DFT results

DD-r²SCAN run on diamond cubic Si (space group Fd-3m), Ge on Si's site next to Te on Si's site, net spin 1 μB at charge +1 and 0 μB at charge 0 (remark: depends on the cell's size) finished: (+/0) level relative to the valence band maximum = 0.98 eV, (+/0) level's depth below the conduction band minimum = 0.17 eV
harmonic transition-state theory on optB88-vdW//rev-vdW-DF2 run on HI* + O* → OH* + I* on an Si-terminated Mo₅Si₃(110) slab (remark: the same calculation in rev-vdW-DF2 missed its lab check on barriers) finished: log10 k_fwd (s⁻¹ per site, unit coverages) at 200 °C = 10.1, log10 k_fwd (s⁻¹ per site, unit coverages) at 300 °C = 10.6, log10 k_fwd (s⁻¹ per site, unit coverages) at 400 °C = 10.9, lg(k_rev/s⁻¹) at 300 °C, site-normalised, unit coverages = 0.2
harmonic transition-state theory on RPBE//rev-vdW-DF2 run on surface decomposition of AlCl₂I* to AlClI* + Cl* on the Al termination of NiAl(100) finished: log10 of the forward rate coefficient in s⁻¹ at 200 °C = 10.4, log10 of the forward rate coefficient in s⁻¹ at 300 °C = 10.8, log10 of the forward rate coefficient in s⁻¹ at 400 °C = 11.2, lg(k_rev/s⁻¹) at 300 °C, site-normalised, unit coverages = 9.6, log10 of the reaction probability per incident gas molecule at 300 °C = 0.0
DFT (r2SCAN) run on BeTe (space group F4̄3m, no. 216), (100) surface plane, relaxed 1×1 slab, t = 19.8 Å, layer spacing d = 1.42 Å at the cut, as-cleaved Be/Te surfaces, uppermost Te on the Te surface (remark: the clean faces are a reconstruction, which may need heat to form; may depend on the slab's thickness) finished: z − z_bulk (z along the outward surface normal) = -0.03 Å, displacement parallel to the surface from the ideal bulk site = 0.00 Å, Bader effective charge Q = -0.89 e, nearest Te–Be separation = 2.424 Å
DFT (PBEsol) run on Ba+W co-substituted Hf₀.₅Zr₀.₅O₂ with the tetragonal P42/nmc structure (cation-site fractions: 6.25% Ba, 6.25% W), unstressed, disorder represented by a single Hf₁₄Zr₁₄Ba₂W₂O₆₄ quasirandom cell (remark: the same calculation in r2SCAN+rVV10 missed its lab check; the tetragonal cell is distorted, and is tetragonal only on average) finished: mean static dielectric constant at fixed strain = 40.5, lowest principal static κ at fixed strain = 26.0, intermediate principal value of the clamped static dielectric tensor = 40.5, largest principal static relative permittivity ε^S = 54.9
PBEsol at r²SCAN's lattice run on alpha-Al₂O₃, C_Al–Ca_Al complex, C1 geometry, q = -3 finished: minimum C-O bond distance at the defect site = 1.405 Å
optB88-vdW on rev-vdW-DF2 geometries run on pristine (111) facet of Ni, ordered monolayer of the thiol C11H24OS (R-SH → RS* + ½ H2, R = 11-hydroxyundecyl), 3.85 × 10¹⁴ molecules/cm², 1 per cell (remark: not checked against measurements; noisy by about 0.05 eV) finished: work function of the bare surface = 5.39 eV
harmonic transition-state theory on optB88-vdW//rev-vdW-DF2 run on decomposition of Si₃H₈* to SiH₃SiH₂* + SiH₃* on t-MoSi₂(112) with Si termination and a precoverage of 1.8 C₆H₆/nm², supercell area of 1.65 nm² (remark: the same calculation in rev-vdW-DF2 missed its lab check on clean surfaces' barriers; an adsorbed state may be short-lived; only an estimate, as no saddle converged) finished: lg(k_rev/s⁻¹) at 300 °C, site-normalised, unit coverages = -2.6
DFT (r2SCAN) run on In-Ga-Zn oxide (amorphous, 3:1:1 metal atomic ratio), 10 non-hydroxyl O atoms (those within 4 Å of the defect) at interstitial H (charge +1; as a hydroxyl; nearest metals In at 2.3 Å, In at 2.6 Å, In at 2.7 Å, In at 2.9 Å and In at 3.3 Å) (remark: not checked against measurements; a learned potential made the glass; includes a lasting rearrangement of the glass; without the cell's charged background, about 0.2 eV higher per unit of positive charge) finished: initial-state contribution to the mean oxygen 1s binding-energy shift from the same atoms in the absence of the defect = -0.18 eV
DFT (PBEsol) run on (101) surface of α-cristobalite SiO₂ with 4.9 Q³ silanols/nm², band of the bend of OH bonded to Si and Zn (one mode per cell) at the reacting site before the step Zn-O-H* + Hf(NMe2)4 → Zn-O-Hf(NMe2)3* + HNMe2 (earlier: ZnMe2 binds at O-H and loses Me as CH4, then H2O replaces the grafted group's Me with OH, releasing CH4), 1.6 nm² surface cell (remark: such values missed their lab check in r2SCAN+rVV10) finished: ν̃_harm = 995 cm-1
DFT (r2SCAN) run on WC (space group P6̄m2, no. 187), free-standing 0.71 nm thick (0001) film, thickness 5 atomic layers, two W-terminated surfaces, plus an ordered top-side F adlayer, areal density 6.8 at./nm² finished: density of states at the Fermi energy per conductor atom = 0.420 states/(eV atom)
rev-vdW-DF2 run on the reaction Si3H8* + Cl* → SiH3SiH2SiH2* + HCl* on Si-terminated HfSi(210) (axes b < c < a) (remark: this method missed its lab check; an adsorbate has partly split; a reactant or product has no intact minimum) finished: energy barrier measured from the isolated adsorbed reactants = 2.01 eV
r²SCAN+rVV10 run on RuCp2 adsorbed on bare β-Mo2N(001), non-dissociative adsorption, θ = 0.69 nm⁻² (remark: partly dissociated, with a bond stretched by over 18%; the surface is metastable, as it has a lower form) finished: E_def,surf = 1.14 eV, distortion energy of the adsorbate, E_dist,ads = 9.00 eV
optB88-vdW//rev-vdW-DF2 run on reaction CoCp(CO)2* → Co(cyclo[CCHCHCHCH])(CO)2* + H* on Si-terminated CoSi2(111) precovered with 6.1 Co per nm², supercell area of 1.49 nm² (remark: the same calculation in rev-vdW-DF2 missed its lab check on clean surfaces' barriers) finished: transition-state energy referenced to the vapour-phase reactant = -2.31 eV, transition-state energy relative to that on the clean surface, both referenced to the gas phase = -1.94 eV
DFT (r2SCAN) run on ScAl (space group Pm3̄m, no. 221), Bi diffusion by exchange with a vacancy, Al-site substitutional–vacancy pair, vacancy also on the Al site finished: Bader charge of Bi in the lowest-energy configuration = -1.67 e, local magnetic moment on Bi in the most stable configuration = 0 μB, defect relaxation volume in the ground state = 9.3 Å³, shortest Bi-Sc distance in the lowest-energy state = 2.93 Å, shortest Bi-Al distance in the lowest-energy state = 3.46 Å
r²SCAN with semicore states run on amorphous In-Ga-Zn oxide (In:Ga:Zn = 2:3:1), 24 In atoms, defect-free, quenched sample 3 (remark: such values missed their lab check, which had only other elements; a learned potential made the glass) finished: average magnitude of the ¹¹⁵In quadrupole coupling constant C_Q over all In atoms = 224 MHz, average magnitude of C_Q(¹¹⁵In) for the 3 In atoms bonded to 5 O = 329 MHz, average magnitude of C_Q(¹¹⁵In) for the 19 In atoms bonded to 6 O = 194 MHz